| crystal | method | total energy per atom referenced to the wurtzite (B4) structure [meV per atom] |
|---|---|---|
| rock salt AlN | r2SCAN | 165.7 |